Simulation summary

compound; space group; system; functional; remark; energy of formation [eV]
Ga6P2As3Sb; P3m1, trigonal; neutral P-on-Ga antisite (P_Ga) (site 5 of 6), 36 atoms per supercell, pure elements as reference; GGA-PBEsol; -; 2.23
Hg2ZnTe3; P1; neutral Zn vacancy (site 2 of 2), 24-atom cell, from the pure elements; PET-OMAD-S (machine-learned potential); -; 1.89
ordered Hf0.5Ti0.5C; R-3m, rhombohedral; neutral Hf vacancy defect (Vac_Hf), 28 atoms per supercell, pure elements as reference; PET-OMat-S (machine-learned potential); -; 8.60
BiPd2Sb; P-6m2, hexagonal; neutral Sb-on-Pd antisite (Sb_Pd), 32 atoms per supercell, pure elements as reference; r²SCAN; doubtful: it includes the strain energy of another functional's geometry; 1.47
Sc7InN8; C2/m; neutral Li interstitial, 32-atom cell, from the pure elements; GGA-PBE; -; 2.60
AuAgO; Cmme, orthorhombic; neutral O vacancy defect (Vac_O), 24 atoms per supercell, pure elements as reference; GGA-PBEsol; doubtful; 0.47
Rh2Bi; Fm-3m; neutral Rh vacancy, 24-atom cell, Rh-rich; SevenNet-0 (machine-learned potential); -; -0.24
zinc silicon nitride; P3m1, trigonal; neutral native Si interstitial (Si_i), 36 atoms per supercell, pure elements as reference; LDA; -; 3.86
Zn2CaP2; P-3m1, trigonal; neutral Ca-on-Zn antisite (Ca_Zn), 30 atoms per supercell, pure elements as reference; PET-OMat-S (machine-learned potential); -; -0.33
zirconium tribromide; P6_3/mcm, hexagonal; neutral Br vacancy defect (Vac_Br), 24-atom supercell, Zr-rich conditions; SevenNet-l3i5 (machine-learned potential); doubtful: it includes the strain energy of another functional's geometry; 1.00
ordered Ge1.5Si1.5N4; R3, rhombohedral; neutral Si vacancy defect (Vac_Si), 28 atoms per supercell, pure elements as reference; PET-OMat-S (machine-learned potential); -; 9.66
pyrite-type NiS2; Pa-3; neutral Ni vacancy, 24-atom cell, Ni-rich; PET-OMat-S (machine-learned potential); -; 0.82